First-principles data

We ran r²SCAN on ordered In0.75Ga0.25P (space group #121) and found that its E_f is -0.40 eV/atom. When rhombohedral La2NiMnO6 is calculated with r²SCAN, the volume is 11.5 Å^3/atom. We ran HSE06 on perovskite KNiF3 (space group #221) and found that its HSE06-calculated exchange interaction between nearest neighbours (positive favours antiparallel spins) is 11.91 meV. We ran HSE06's form, relaxed on O on N's site in GaAlN2 (space group P3m1) and found that its defect donor level below the conduction band minimum (hybrid functional, relaxed) is 0.20 eV, its defect acceptor level above the VBM (hybrid functional, relaxed) is 4.54 eV and its energy separation between the deepest defect level and the closer band edge in the relaxed hybrid-DFT calculation is 0.20 eV.